Crystal & Space group & System & Method & Specific surface energy [J/m^2] \\
\hline
Pd3AuGa4 & R3 & (11-23) surface & r²SCAN & 1.10 \\
Nb₅Ta₂Ti₄(010) surface & P1̄ & - & r²SCAN & 2.20 \\
SnRhCuS₄(101) surface & P4₁22 & - & r²SCAN & 0.72 \\
Na2Al2O(BO3)2 & P-31c & (0001) surface & r²SCAN & 0.43 \\